Relaxed structures from a DFT study of the ligand transfer O* + BBr3 → O-BBr2* + Br*, which hands Br to a top Si atom (originally bonded to 4 O) on amorphous SiO2 with 1.4 free OH per nm²

They can include metastable forms and reference structures, such as a clean host or a free molecule. Learned potentials proposed many of the starting structures, and made any amorphous part.

A slab (BBr3H8O58Si29), relaxed in r2SCAN+rVV10 with the first 34 atoms held:
99
Lattice="12.0481 0 0 -0.1842 12.0409 0 0 0 25" pbc="T T F"
H 6.495 8.504 6
H 1.397 2.37 6.221
H 5.891 4.253 6.189
H 11.44 11.547 6.235
O 0.269 11.591 6.618
O 0.771 2.226 6.933
O 8.161 3.645 7.092
H 10.633 4.226 7.212
Si 6.606 3.958 7.436
Si 6.571 8.685 7.449
Si 0.771 0.764 7.654
O 7.192 10.182 7.744
H 2.94 4.14 7.884
Si 9.444 3.98 8.027
O 5.941 2.668 8.148
O 7.549 7.546 8.092
O 5.076 8.57 8.086
O 2.237 0.405 8.21
O 6.488 5.182 8.481
O 9.145 0.083 8.704
O 11.695 0.874 8.784
O 9.067 5.368 8.81
O 3.884 10.753 8.875
O 9.703 2.679 8.951
Si 7.654 6.183 8.968
Si 7.948 10.878 9.001
Si 3.326 0.06 9.347
Si 10.2 1.178 9.301
Si 4.285 9.267 9.312
O 8.806 9.659 9.647
O 2.968 8.441 9.835
O 6.863 11.426 10.101
O 5.329 9.28 10.562
O 2.308 11.819 10.685
Si 2.968 4.292 9.36
O 3.031 5.884 9.547
Si 5.338 2.508 9.633
O 4.48 1.146 9.651
O 4.331 3.703 10.002
O 1.739 3.635 10.214
O 6.59 2.644 10.643
O 7.385 6.402 10.55
Si 2.863 7.051 10.62
O 10.475 1.084 10.87
O 1.42 6.855 11.336
Si 9.107 9.511 11.279
O 9.161 3.245 11.548
O 4.097 7.125 11.678
O 10.527 10.14 11.738
Si 7.076 11.618 11.682
O 8.123 0.934 11.845
Si 7.729 2.509 11.756
Si 1.354 3.325 11.772
O 9.009 7.978 11.789
Si 10.45 2.302 11.928
O 11.795 3.181 11.885
Si 7.722 7 12.017
Si 5.056 8.424 11.953
O 7.957 10.331 12.082
Si 2.033 0.288 12.166
O 2.061 1.929 12.234
O 6.454 7.879 12.517
O 0.337 11.851 12.52
O 5.8 11.919 12.643
O 1.771 4.639 12.682
Si 1.209 6.176 12.791
O 4.314 9.403 12.986
Si 11.322 10.736 13.03
O 7.998 5.862 13.139
O 7.198 2.948 13.188
O 2.858 11.665 13.249
O 10.222 1.588 13.337
O 11.723 6.148 13.334
O 0.164 9.485 13.598
O 1.894 7.283 13.798
Si 3.643 10.459 14.005
O 10.249 11.326 14.142
Si 9.333 0.529 14.236
Si 6.271 0.067 14.279
O 7.703 11.715 14.312
Si 1.228 8.627 14.447
Si 8.215 5.64 14.746
Si 7.494 2.63 14.755
O 2.502 9.579 14.831
Si 11.372 6.162 14.922
O 4.876 11.156 14.866
O 6.232 1.555 14.991
O 9.805 5.891 15.046
O 8.802 1.759 15.232
O 7.719 4.159 15.286
O 7.369 6.775 15.52
O 0.002 7.73 15.455
O 0.184 5.077 15.727
H 7.733 7.126 16.336
H 0.761 5.377 16.446
B 0.02 8.108 16.936
Br 0.11 10.108 16.989
Br 1.714 7.288 17.697
Br 10.447 7.394 17.85

A slab (BBr3H8O58Si29), relaxed in r2SCAN+rVV10 with the first 34 atoms held:
99
Lattice="12.0481 0 0 -0.1842 12.0409 0 0 0 25" pbc="T T F"
H 6.495 8.504 6
H 1.397 2.37 6.221
H 5.891 4.253 6.189
H 11.44 11.547 6.235
O 0.269 11.591 6.618
O 0.771 2.226 6.933
O 8.161 3.645 7.092
H 10.633 4.226 7.212
Si 6.606 3.958 7.436
Si 6.571 8.685 7.449
Si 0.771 0.764 7.654
O 7.192 10.182 7.744
H 2.94 4.14 7.884
Si 9.444 3.98 8.027
O 5.941 2.668 8.148
O 7.549 7.546 8.092
O 5.076 8.57 8.086
O 2.237 0.405 8.21
O 6.488 5.182 8.481
O 9.145 0.083 8.704
O 11.695 0.874 8.784
O 9.067 5.368 8.81
O 3.884 10.753 8.875
O 9.703 2.679 8.951
Si 7.654 6.183 8.968
Si 7.948 10.878 9.001
Si 3.326 0.06 9.347
Si 10.2 1.178 9.301
Si 4.285 9.267 9.312
O 8.806 9.659 9.647
O 2.968 8.441 9.835
O 6.863 11.426 10.101
O 5.329 9.28 10.562
O 2.308 11.819 10.685
Si 2.971 4.291 9.36
O 3.033 5.883 9.546
Si 5.339 2.507 9.633
O 4.479 1.146 9.651
O 4.334 3.703 10.002
O 1.742 3.633 10.214
O 6.594 2.637 10.639
O 7.385 6.401 10.551
Si 2.864 7.051 10.619
O 10.473 1.084 10.87
O 1.421 6.854 11.334
Si 9.106 9.51 11.279
O 9.161 3.243 11.551
O 4.097 7.124 11.677
O 10.527 10.139 11.734
Si 7.075 11.616 11.682
Si 7.728 2.507 11.757
Si 1.356 3.324 11.772
O 9.008 7.977 11.79
O 8.123 0.931 11.854
Si 10.452 2.301 11.928
O 11.796 3.181 11.883
Si 7.721 6.999 12.018
Si 5.055 8.424 11.952
O 7.956 10.329 12.082
Si 2.031 0.287 12.166
O 2.061 1.927 12.234
O 6.453 7.879 12.518
O 0.335 11.851 12.518
O 5.797 11.915 12.642
O 1.774 4.638 12.681
Si 1.211 6.174 12.79
O 4.31 9.402 12.985
Si 11.32 10.735 13.026
O 7.994 5.862 13.142
O 7.19 2.951 13.184
O 2.855 11.664 13.25
O 10.228 1.588 13.338
O 11.726 6.143 13.331
O 0.163 9.484 13.595
O 1.893 7.283 13.798
Si 3.64 10.457 14.005
O 10.243 11.324 14.136
Si 9.329 0.529 14.23
Si 6.268 0.064 14.278
O 7.699 11.713 14.313
Si 1.225 8.627 14.445
Si 8.216 5.638 14.75
Si 7.485 2.631 14.751
O 2.499 9.577 14.831
Si 11.375 6.155 14.919
O 4.873 11.154 14.865
O 6.226 1.554 14.986
O 9.809 5.875 15.04
O 8.795 1.761 15.223
O 7.708 4.159 15.284
O 7.392 6.774 15.544
O -0.002 7.73 15.452
O 0.192 5.077 15.727
H 7.819 7.17 16.308
H 0.755 5.381 16.456
B -0.005 8.117 16.93
Br 0.102 10.116 16.974
Br 1.664 7.287 17.73
Br 10.397 7.425 17.822

A slab (BBr3H8O58Si29), relaxed in r2SCAN+rVV10 with the first 34 atoms held:
99
Lattice="12.0481 0 0 -0.1842 12.0409 0 0 0 25" pbc="T T F"
H 6.495 8.504 6
H 1.397 2.37 6.221
H 5.891 4.253 6.189
H 11.44 11.547 6.235
O 0.269 11.591 6.618
O 0.771 2.226 6.933
O 8.161 3.645 7.092
H 10.633 4.226 7.212
Si 6.606 3.958 7.436
Si 6.571 8.685 7.449
Si 0.771 0.764 7.654
O 7.192 10.182 7.744
H 2.94 4.14 7.884
Si 9.444 3.98 8.027
O 5.941 2.668 8.148
O 7.549 7.546 8.092
O 5.076 8.57 8.086
O 2.237 0.405 8.21
O 6.488 5.182 8.481
O 9.145 0.083 8.704
O 11.695 0.874 8.784
O 9.067 5.368 8.81
O 3.884 10.753 8.875
O 9.703 2.679 8.951
Si 7.654 6.183 8.968
Si 7.948 10.878 9.001
Si 3.326 0.06 9.347
Si 10.2 1.178 9.301
Si 4.285 9.267 9.312
O 8.806 9.659 9.647
O 2.968 8.441 9.835
O 6.863 11.426 10.101
O 5.329 9.28 10.562
O 2.308 11.819 10.685
Si 2.974 4.294 9.357
O 3.063 5.887 9.527
Si 5.34 2.508 9.635
O 4.484 1.142 9.653
O 4.331 3.698 10.004
O 1.741 3.645 10.211
O 6.591 2.656 10.648
O 7.394 6.405 10.552
Si 2.864 7.043 10.608
O 10.467 1.077 10.868
O 1.41 6.807 11.288
Si 9.114 9.53 11.276
O 9.173 3.248 11.541
O 4.1 7.124 11.668
O 10.531 10.168 11.723
Si 7.072 11.626 11.681
O 8.111 0.944 11.848
Si 7.735 2.523 11.758
Si 1.37 3.322 11.771
O 9.018 7.999 11.785
Si 10.456 2.296 11.924
O 11.812 3.154 11.889
Si 7.744 7.008 12.012
Si 5.055 8.421 11.956
O 7.96 10.343 12.084
Si 2.034 0.294 12.162
O 2.099 1.933 12.225
O 6.461 7.872 12.526
O 0.318 11.914 12.506
O 5.797 11.923 12.648
O 1.785 4.629 12.683
Si 1.21 6.167 12.769
O 4.319 9.387 13.015
Si 11.338 10.758 13.01
O 8.078 5.898 13.144
O 7.224 2.976 13.195
O 10.203 1.579 13.327
O 2.832 11.638 13.253
O 11.745 6.12 13.357
O 0.227 9.549 13.553
O 1.948 7.299 13.706
Si 3.617 10.44 14.025
O 10.257 11.316 14.144
Si 9.339 0.517 14.24
Si 6.267 0.081 14.281
O 7.699 11.709 14.322
Si 1.205 8.584 14.418
Si 7.542 2.648 14.756
Si 8.264 5.687 14.765
O 2.475 9.563 14.869
O 4.861 11.17 14.867
O 6.261 1.577 14.988
Si 11.406 6.357 14.952
O 9.803 6.153 15.105
O 8.822 1.742 15.248
O 7.85 4.171 15.281
H 7.269 7.574 15.438
O 0.099 7.792 15.379
Br 0.823 1.611 15.554
O 7.239 6.628 15.591
O 0.032 5.2 15.873
H 0.846 5.422 16.332
B 0.628 2.562 17.187
Br 2.137 3.476 17.92
Br 11.03 2.544 18.115

A slab (BBr3H8O58Si29), relaxed in r2SCAN+rVV10 with the first 34 atoms held:
99
Lattice="12.0481 0 0 -0.1842 12.0409 0 0 0 25" pbc="T T F"
H 6.495 8.504 6
H 1.397 2.37 6.221
H 5.891 4.253 6.189
H 11.44 11.547 6.235
O 0.269 11.591 6.618
O 0.771 2.226 6.933
O 8.161 3.645 7.092
H 10.633 4.226 7.212
Si 6.606 3.958 7.436
Si 6.571 8.685 7.449
Si 0.771 0.764 7.654
O 7.192 10.182 7.744
H 2.94 4.14 7.884
Si 9.444 3.98 8.027
O 5.941 2.668 8.148
O 7.549 7.546 8.092
O 5.076 8.57 8.086
O 2.237 0.405 8.21
O 6.488 5.182 8.481
O 9.145 0.083 8.704
O 11.695 0.874 8.784
O 9.067 5.368 8.81
O 3.884 10.753 8.875
O 9.703 2.679 8.951
Si 7.654 6.183 8.968
Si 7.948 10.878 9.001
Si 3.326 0.06 9.347
Si 10.2 1.178 9.301
Si 4.285 9.267 9.312
O 8.806 9.659 9.647
O 2.968 8.441 9.835
O 6.863 11.426 10.101
O 5.329 9.28 10.562
O 2.308 11.819 10.685
Si 3.03 4.295 9.38
O 4.46 1.152 9.64
Si 5.362 2.471 9.625
O 2.988 5.88 9.631
O 4.426 3.721 10.014
O 1.825 3.587 10.21
O 6.699 2.343 10.533
O 7.335 6.411 10.536
Si 2.815 7.075 10.681
O 10.401 1.076 10.879
Si 9.131 9.453 11.261
O 1.393 6.934 11.466
O 9.109 3.21 11.59
O 11.776 3.257 11.688
O 4.075 7.136 11.71
O 10.583 10.027 11.661
Si 7.071 11.545 11.699
Si 7.695 2.462 11.768
Si 1.354 3.367 11.759
O 8.98 7.928 11.778
Si 10.479 2.341 11.892
Si 7.658 6.995 12.013
Si 5.027 8.439 11.95
O 7.998 10.299 12.073
Si 2.007 0.308 12.152
O 8.173 0.865 12.166
O 1.974 1.941 12.247
O 6.432 7.927 12.524
O 0.336 11.791 12.481
O 5.77 11.841 12.601
O 1.791 4.683 12.653
Si 1.129 6.189 12.904
O 4.251 9.44 12.92
O 6.877 3.013 13
Si 11.271 10.715 12.977
O 7.831 5.837 13.115
O 2.89 11.766 13.219
O 10.374 1.664 13.334
O 11.679 5.857 13.443
O 0.043 9.534 13.752
Si 9.135 0.593 13.902
Si 3.626 10.514 13.941
O 10.053 11.374 13.858
O 1.643 7.324 13.979
H 11.325 2.675 14.348
Si 6.025 12.033 14.259
O 7.609 11.66 14.385
Si 7.138 2.65 14.574
O 11.898 3.434 14.575
O 9.603 4.797 14.632
Si 1.206 8.775 14.597
Si 11.199 4.877 14.672
Si 8.093 5.372 14.666
O 5.994 1.509 14.847
O 8.557 1.896 14.798
O 2.509 9.712 14.782
O 4.852 11.089 14.861
O 7.146 4.136 15.205
O 7.839 6.569 15.701
H 8.517 7.231 15.879
O 0.671 8.594 16.121
Br 9.925 9.193 16.41
Br 11.805 5.634 16.647
B 11.733 8.759 16.988
Br 0.025 8.696 18.867

A slab (BBr3H8O58Si29), relaxed in r2SCAN+rVV10 with the first 34 atoms held:
99
Lattice="12.0481 0 0 -0.1842 12.0409 0 0 0 25" pbc="T T F"
H 6.495 8.504 6
H 1.397 2.37 6.221
H 5.891 4.253 6.189
H 11.44 11.547 6.235
O 0.269 11.591 6.618
O 0.771 2.226 6.933
O 8.161 3.645 7.092
H 10.633 4.226 7.212
Si 6.606 3.958 7.436
Si 6.571 8.685 7.449
Si 0.771 0.764 7.654
O 7.192 10.182 7.744
H 2.94 4.14 7.884
Si 9.444 3.98 8.027
O 5.941 2.668 8.148
O 7.549 7.546 8.092
O 5.076 8.57 8.086
O 2.237 0.405 8.21
O 6.488 5.182 8.481
O 9.145 0.083 8.704
O 11.695 0.874 8.784
O 9.067 5.368 8.81
O 3.884 10.753 8.875
O 9.703 2.679 8.951
Si 7.654 6.183 8.968
Si 7.948 10.878 9.001
Si 3.326 0.06 9.347
Si 10.2 1.178 9.301
Si 4.285 9.267 9.312
O 8.806 9.659 9.647
O 2.968 8.441 9.835
O 6.863 11.426 10.101
O 5.329 9.28 10.562
O 2.308 11.819 10.685
Si 3.022 4.292 9.381
O 4.46 1.152 9.64
Si 5.36 2.474 9.626
O 2.973 5.876 9.634
O 4.419 3.722 10.012
O 1.818 3.577 10.21
O 7.323 6.421 10.53
O 6.687 2.359 10.551
Si 2.816 7.075 10.683
O 10.407 1.071 10.879
Si 9.132 9.45 11.261
O 1.401 6.944 11.479
O 9.114 3.198 11.591
O 11.777 3.245 11.713
O 4.081 7.131 11.705
O 10.583 10.024 11.666
Si 7.073 11.542 11.699
Si 7.7 2.452 11.775
Si 1.355 3.358 11.762
O 8.978 7.922 11.775
Si 10.479 2.326 11.906
Si 5.027 8.439 11.946
Si 7.648 7.004 12.005
O 7.997 10.294 12.071
Si 2.007 0.299 12.156
O 8.172 0.858 12.16
O 1.974 1.933 12.251
O 6.432 7.94 12.525
O 0.341 11.773 12.494
O 1.8 4.678 12.647
O 5.77 11.835 12.603
Si 1.129 6.178 12.903
O 4.248 9.441 12.909
O 6.911 3 13.03
Si 11.277 10.695 12.989
O 7.779 5.826 13.09
O 2.892 11.761 13.224
O 10.375 1.641 13.346
O 11.67 5.836 13.405
O 0.041 9.492 13.742
Si 9.151 0.567 13.927
Si 3.63 10.509 13.938
O 10.06 11.342 13.883
O 1.629 7.293 14.008
Si 6.031 12.018 14.26
H 11.406 2.674 14.406
O 7.613 11.642 14.379
O 9.586 4.645 14.458
Si 7.164 2.621 14.601
O 11.949 3.455 14.617
Si 11.165 4.862 14.626
Si 8.121 5.316 14.595
Si 1.211 8.761 14.599
O 8.574 1.857 14.842
O 2.525 9.685 14.772
O 6.007 1.491 14.862
O 4.857 11.075 14.861
O 7.176 4.115 15.231
O 8.049 6.621 15.535
O 0.651 8.598 16.129
H 8.297 6.552 16.46
Br 11.515 5.773 16.592
Br 0.189 11.365 16.74
B 0.248 9.458 17.059
Br 11.767 8.821 18.786

A slab (BBr3H8O58Si29), relaxed in r2SCAN+rVV10 with the first 34 atoms held:
99
Lattice="12.0481 0 0 -0.1842 12.0409 0 0 0 25" pbc="T T F"
H 6.495 8.504 6
H 1.397 2.37 6.221
H 5.891 4.253 6.189
H 11.44 11.547 6.235
O 0.269 11.591 6.618
O 0.771 2.226 6.933
O 8.161 3.645 7.092
H 10.633 4.226 7.212
Si 6.606 3.958 7.436
Si 6.571 8.685 7.449
Si 0.771 0.764 7.654
O 7.192 10.182 7.744
H 2.94 4.14 7.884
Si 9.444 3.98 8.027
O 5.941 2.668 8.148
O 7.549 7.546 8.092
O 5.076 8.57 8.086
O 2.237 0.405 8.21
O 6.488 5.182 8.481
O 9.145 0.083 8.704
O 11.695 0.874 8.784
O 9.067 5.368 8.81
O 3.884 10.753 8.875
O 9.703 2.679 8.951
Si 7.654 6.183 8.968
Si 7.948 10.878 9.001
Si 3.326 0.06 9.347
Si 10.2 1.178 9.301
Si 4.285 9.267 9.312
O 8.806 9.659 9.647
O 2.968 8.441 9.835
O 6.863 11.426 10.101
O 5.329 9.28 10.562
O 2.308 11.819 10.685
Si 3.022 4.292 9.381
O 4.46 1.152 9.639
Si 5.36 2.473 9.626
O 2.974 5.877 9.634
O 4.419 3.722 10.013
O 1.817 3.578 10.209
O 7.322 6.421 10.53
O 6.687 2.357 10.551
Si 2.816 7.075 10.682
O 10.407 1.072 10.879
Si 9.131 9.449 11.261
O 1.4 6.943 11.477
O 9.112 3.197 11.592
O 11.776 3.248 11.712
O 4.08 7.132 11.706
O 10.582 10.022 11.668
Si 7.073 11.542 11.699
Si 7.7 2.451 11.776
Si 1.353 3.358 11.761
O 8.977 7.921 11.775
Si 10.479 2.326 11.906
Si 5.026 8.44 11.946
Si 7.646 7.004 12.005
O 7.996 10.293 12.071
Si 2.006 0.298 12.156
O 8.173 0.857 12.161
O 1.97 1.932 12.249
O 6.431 7.94 12.526
O 0.342 11.77 12.494
O 1.8 4.678 12.646
O 5.77 11.836 12.604
Si 1.13 6.178 12.901
O 4.247 9.442 12.909
O 6.91 2.997 13.031
Si 11.276 10.693 12.99
O 7.774 5.826 13.09
O 2.893 11.764 13.224
O 10.377 1.641 13.346
O 11.671 5.837 13.405
O 0.039 9.491 13.746
Si 9.152 0.566 13.927
Si 3.629 10.51 13.937
O 10.06 11.342 13.883
O 1.631 7.294 14.005
Si 6.032 12.017 14.261
H 11.41 2.674 14.407
O 9.586 4.642 14.449
O 7.613 11.64 14.38
Si 7.165 2.619 14.603
O 11.951 3.457 14.618
Si 11.164 4.862 14.623
Si 8.123 5.314 14.593
Si 1.212 8.76 14.599
O 8.576 1.855 14.843
O 2.523 9.688 14.771
O 6.009 1.49 14.866
O 4.856 11.076 14.862
O 7.178 4.114 15.231
O 8.059 6.618 15.536
O 0.661 8.588 16.13
H 8.332 6.551 16.453
Br 11.502 5.773 16.592
Br 0.165 11.345 16.761
B 0.275 9.44 17.076
Br 11.866 8.79 18.818

A slab (BBr3H8O58Si29), relaxed in r2SCAN+rVV10 with the first 34 atoms held:
99
Lattice="12.0481 0 0 -0.1842 12.0409 0 0 0 25" pbc="T T F"
H 6.495 8.504 6
H 1.397 2.37 6.221
H 5.891 4.253 6.189
H 11.44 11.547 6.235
O 0.269 11.591 6.618
O 0.771 2.226 6.933
O 8.161 3.645 7.092
H 10.633 4.226 7.212
Si 6.606 3.958 7.436
Si 6.571 8.685 7.449
Si 0.771 0.764 7.654
O 7.192 10.182 7.744
H 2.94 4.14 7.884
Si 9.444 3.98 8.027
O 5.941 2.668 8.148
O 7.549 7.546 8.092
O 5.076 8.57 8.086
O 2.237 0.405 8.21
O 6.488 5.182 8.481
O 9.145 0.083 8.704
O 11.695 0.874 8.784
O 9.067 5.368 8.81
O 3.884 10.753 8.875
O 9.703 2.679 8.951
Si 7.654 6.183 8.968
Si 7.948 10.878 9.001
Si 3.326 0.06 9.347
Si 10.2 1.178 9.301
Si 4.285 9.267 9.312
O 8.806 9.659 9.647
O 2.968 8.441 9.835
O 6.863 11.426 10.101
O 5.329 9.28 10.562
O 2.308 11.819 10.685
Si 2.944 4.312 9.372
O 4.468 1.156 9.648
Si 5.321 2.52 9.627
O 2.956 5.899 9.604
O 4.32 3.722 9.99
O 1.724 3.664 10.243
O 7.321 6.413 10.532
O 6.567 2.637 10.645
Si 2.818 7.078 10.673
O 10.48 1.101 10.873
Si 9.129 9.477 11.289
O 1.397 6.942 11.448
O 9.128 3.254 11.535
Si 7.714 2.487 11.744
O 4.08 7.135 11.704
Si 7.105 11.6 11.671
O 8.14 0.92 11.819
Si 1.316 3.381 11.8
O 8.969 7.932 11.765
O 10.556 10.057 11.826
Si 10.428 2.329 11.922
O 11.757 3.224 11.879
Si 5.039 8.437 11.941
Si 7.653 6.989 12.002
O 7.989 10.32 12.08
Si 2.04 0.327 12.16
O 2.021 1.969 12.24
O 6.437 7.925 12.536
O 0.36 11.841 12.517
O 5.828 11.883 12.631
O 1.675 4.701 12.734
Si 1.08 6.239 12.888
O 4.285 9.458 12.905
O 7.782 5.802 13.095
Si 11.361 10.733 13.086
O 7.18 2.871 13.186
O 2.923 11.769 13.235
O 10.207 1.638 13.345
O 11.548 6.111 13.284
O 0.248 9.584 13.774
Si 3.716 10.539 13.944
O 1.704 7.316 13.962
Si 9.348 0.566 14.242
O 10.285 11.384 14.168
Si 6.315 0.004 14.258
O 7.748 11.703 14.3
Si 1.37 8.774 14.616
Si 7.91 5.407 14.69
Si 10.792 6.145 14.727
Si 7.368 2.544 14.766
O 9.523 5.168 14.823
O 2.67 9.698 14.847
O 4.965 11.085 14.856
O 6.162 1.453 14.99
Br 9.886 8.173 15.075
O 8.744 1.774 15.235
O 7.261 4.045 15.332
H 7.404 7.446 15.432
O 7.207 6.525 15.613
O 11.9 5.769 15.829
O 0.846 8.456 16.134
H 11.864 6.142 16.717
B 0.299 9.061 17.176
Br 0.083 10.964 17.289
Br 11.755 7.96 18.648

A slab (BBr3H8O58Si29), relaxed in r2SCAN+rVV10 with the first 34 atoms held:
99
Lattice="12.0481 0 0 -0.1842 12.0409 0 0 0 25" pbc="T T F"
H 6.495 8.504 6
H 1.397 2.37 6.221
H 5.891 4.253 6.189
H 11.44 11.547 6.235
O 0.269 11.591 6.618
O 0.771 2.226 6.933
O 8.161 3.645 7.092
H 10.633 4.226 7.212
Si 6.606 3.958 7.436
Si 6.571 8.685 7.449
Si 0.771 0.764 7.654
O 7.192 10.182 7.744
H 2.94 4.14 7.884
Si 9.444 3.98 8.027
O 5.941 2.668 8.148
O 7.549 7.546 8.092
O 5.076 8.57 8.086
O 2.237 0.405 8.21
O 6.488 5.182 8.481
O 9.145 0.083 8.704
O 11.695 0.874 8.784
O 9.067 5.368 8.81
O 3.884 10.753 8.875
O 9.703 2.679 8.951
Si 7.654 6.183 8.968
Si 7.948 10.878 9.001
Si 3.326 0.06 9.347
Si 10.2 1.178 9.301
Si 4.285 9.267 9.312
O 8.806 9.659 9.647
O 2.968 8.441 9.835
O 6.863 11.426 10.101
O 5.329 9.28 10.562
O 2.308 11.819 10.685
Si 2.987 4.289 9.357
O 3.07 5.882 9.524
Si 5.346 2.501 9.633
O 4.483 1.142 9.651
O 4.347 3.698 10.008
O 1.758 3.627 10.208
O 7.387 6.406 10.549
O 6.616 2.622 10.621
Si 2.868 7.04 10.603
O 10.45 1.068 10.872
O 1.412 6.798 11.28
Si 9.124 9.524 11.269
O 9.175 3.234 11.574
O 4.103 7.119 11.664
O 10.555 10.141 11.692
Si 7.079 11.619 11.686
Si 7.729 2.521 11.763
Si 1.375 3.307 11.765
O 9.019 7.993 11.78
O 8.109 0.942 11.906
Si 10.464 2.281 11.936
O 11.816 3.147 11.868
Si 7.738 7.013 12.005
Si 5.052 8.42 11.955
O 7.983 10.347 12.085
Si 2.034 0.28 12.168
O 2.094 1.92 12.237
O 6.462 7.881 12.522
O 0.321 11.89 12.51
O 1.785 4.618 12.675
O 5.8 11.889 12.651
Si 1.211 6.154 12.757
O 4.315 9.372 13.02
Si 11.33 10.737 12.997
O 8.062 5.899 13.134
O 7.154 3.02 13.16
O 2.838 11.615 13.242
O 11.729 6.095 13.323
O 10.266 1.575 13.355
O 0.203 9.525 13.564
O 1.927 7.285 13.702
Si 3.61 10.422 14.031
O 10.216 11.289 14.09
Si 9.336 0.523 14.242
Si 6.261 0.062 14.286
Si 1.191 8.567 14.425
O 7.693 11.705 14.362
Si 7.473 2.672 14.716
Si 8.215 5.698 14.754
O 6.216 1.578 14.95
Si 11.363 6.343 14.902
O 2.465 9.539 14.863
O 4.855 11.152 14.873
O 9.769 6.156 15.094
O 8.772 1.796 15.172
O 7.78 4.191 15.264
H 7.269 7.607 15.448
O 0.066 7.742 15.364
O 7.213 6.659 15.578
H 11.424 2.104 15.816
O 11.296 1.193 16.122
Br 0.257 4.719 16.093
Br 2.114 1.26 16.166
B 0.364 0.514 16.422
Br -0.022 10.784 17.114
